DFT results

Within MACE-MPA-0 (machine-learned potential), Mn$_{2}$Fe$_{3}$CoNi$_{4}$ [P4mm] is found to have a heat of formation of 0.0 eV per atom.

TiZr$_{2}$NbSi$_{4}$ [Pmm2] was studied in MACE-MPA-0 (machine-learned potential), where its heat of formation equals -0.5 eV per atom.

GaTiTaO6 [P42nm] was studied in PBE, where its heat of formation equals -2.6 eV per atom.

Within rev-vdW-DF2, ordered WSe$_{0.25}$Te$_{1.75}$ [P3m1] is found to have a heat of formation of -0.1 eV per atom.

LiNa$_{2}$CuS$_{2}$ [P$\bar{6}$m2] was studied in PBEsol, where its heat of formation equals -0.9 eV per atom.

Within PBEsol, orthorhombic ZrPN3 [Amm2] is found to have a heat of formation of -0.9 eV per atom.

RuNi$_{2}$Cu [R3m] was studied in WC (remark: doubtful: it includes the strain energy of another functional's geometry), where its heat of formation equals 0.2 eV per atom.

Pt2Si3C3Sn2 [P3m1] was studied in rVV10, where its heat of formation equals 0.1 eV per atom.

Within PBE, diniobium pentoxide [I4/mmm] is found to have a heat of formation of -2.6 eV per atom. In the lab, Nb2O5 (α, P2/m) shows a formation enthalpy of -1902 kJ/mol (298 K).

Within PBE+D3(BJ), CuSb$_{2}$GaTe$_{5}$ [P3m1] is found to have a heat of formation of -0.1 eV per atom.

MoReS$_{2}$Te$_{2}$ [P$\bar{6}$m2] was studied in rev-vdW-DF2, where its heat of formation equals -0.3 eV per atom.

Sr$_{2}$ZrRuO$_{6}$ [C2/m] was studied in PBE (remark: doubtful: it includes the strain energy of another functional's geometry), where its heat of formation equals -2.6 eV per atom.

HgMnSe$_{2}$ [R3m] was studied in PW91, where its heat of formation equals -0.3 eV per atom.

Ta$_{2}$NbP$_{3}$ [P3m1] was studied in PET-OMat-S (machine-learned potential) (remark: doubtful: it relaxed to a cell whose proportions differ from the given one's by over 8%), where its heat of formation equals -0.1 eV per atom.

Within PBEsol, Ca$_{4}$GeBr$_{4}$ [P$\bar{4}$3m] is found to have a heat of formation of -1.4 eV per atom.

Th$_{3}$Au$_{4}$ [R$\bar{3}$] was studied in optB86b-vdW (remark: doubtful: it includes the strain energy of another functional's geometry), where its heat of formation equals -0.7 eV per atom.

ordered Sn$_{0.25}$Ge$_{0.75}$ [C2/m] was studied in WC (remark: doubtful: it includes the strain energy of another functional's geometry), where its heat of formation equals 0.0 eV per atom.

RuCoSi$_{2}$ [P4/mmm] was studied in PET-OMat-S (machine-learned potential), where its heat of formation equals -0.5 eV per atom.

Hf$_{2}$Ni$_{3}$Si$_{4}$ [Cmce] was studied in PBE, where its heat of formation equals -0.7 eV per atom.

Within PBEsol+D3(BJ), GaAl$_{2}$AsSb$_{2}$ [Imm2] (remark: doubtful: it includes the strain energy of another functional's geometry) is found to have a heat of formation of -0.1 eV per atom.

Within r2SCAN, LiPt [Pm$\bar{3}$m] (remark: doubtful: it includes the strain energy of another functional's geometry) is found to have a heat of formation of -0.5 eV per atom.

rhombohedral PbZrO3 [R3m] was studied in LDA, where its heat of formation equals -2.9 eV per atom.

Within PET-OMat-S (machine-learned potential), ZrTi3Ge4Si4 [C2] is found to have a heat of formation of -0.5 eV per atom.

γ′-Fe4C [Pm-3m] (spins ferromagnetic) was studied in WC (remark: doubtful: it includes the strain energy of another functional's geometry), where its heat of formation equals 0.1 eV per atom.

Within PBE, MnFe3 [P4/mmm] is found to have a heat of formation of 0.1 eV per atom.

ordered W$_{0.75}$Mo$_{0.25}$Se$_{2}$ [P$\bar{6}$m2] was studied in LDA (remark: doubtful: it includes the strain energy of another functional's geometry), where its heat of formation equals -0.6 eV per atom.

KScHf$_{2}$O$_{6}$ [Amm2] was studied in PBEsol, where its heat of formation equals -3.1 eV per atom.

MgNb$_{3}$ [Pm$\bar{3}$n] was studied in PBE (remark: doubtful: it includes the strain energy of another functional's geometry), where its heat of formation equals 0.3 eV per atom.

Within LDA, HfZr3O8 [Amm2] (remark: doubtful: it includes the strain energy of another functional's geometry) is found to have a heat of formation of -4.0 eV per atom.

Within vdW-DF-cx, LaBiAl$_{2}$O$_{6}$ [P4$_{2}$/mcm] is found to have a heat of formation of -3.0 eV per atom.

SnZn$_{2}$Se$_{3}$ [Immm] was studied in LDA, where its heat of formation equals -0.4 eV per atom.

Within PBEsol, ordered Hf$_{0.75}$Zr$_{0.25}$S$_{2}$ [I$\bar{4}$2m] is found to have a heat of formation of -1.4 eV per atom.